Compound, Symmetry, Theory, Magnetization M [μ_B/atom]
baddeleyite-type NbON, P2_1/c, DFT (r2SCAN), 0.00
ScNi2Ga, Fm-3m, DFT (PBE), 0.00